DFT results

MeOH adsorbed on amorphous Al2O3 with 7.2 OH per nm², associative (non-dissociative) adsorption at 0.90 nm⁻² by RPBE-D3//r²SCAN+rVV10 (remark: not checked against measurements; one small patch, and a learned potential made the glass; the surface is metastable, as it has a lower form) => adsorption energy (negative if bound) -0.90 eV
BCl3(ads) on a-HfO2, OH site density 6.7 /nm², associative (non-dissociative) adsorption at 0.84 nm⁻² by RPA+rSE@PBEsol//r²SCAN+rVV10 (remark: not checked against measurements; one small patch, and a learned potential made the glass; a bond of the surface opens) => adsorption energy (negative if bound) -2.10 eV
Si(OEt)4 adsorbed on bare α-quartz SiO2(0001), closed by siloxane bridges, associative (non-dissociative) adsorption at 0.70 nm⁻² by r²SCAN+rVV10 (remark: not checked against measurements) => adsorption energy (negative if bound) -0.75 eV
N adatom on H-terminated Si(111) (one H per top-layer Si atom), coverage of 0.87 nm⁻² by rev-vdW-DF2//r²SCAN+rVV10 (remark: not checked against measurements; at best metastable, as a reacted form is lower in r2SCAN+rVV10; a bond of the surface opens) => adsorption energy (negative if bound) -4.25 eV, adsorption energy (against half a free N2 molecule) 0.91 eV
COS adsorbed on the Ru(0001)(2×2)-O surface with O in hcp hollows at 1/4 ML, associative (non-dissociative) adsorption at 0.99 nm⁻² by vdW-DF2 (remark: not checked against measurements; partly dissociated, with a bond stretched by over 18%; at best metastable, as a reacted form is lower in r2SCAN+rVV10) => adsorption energy (negative if bound) -0.51 eV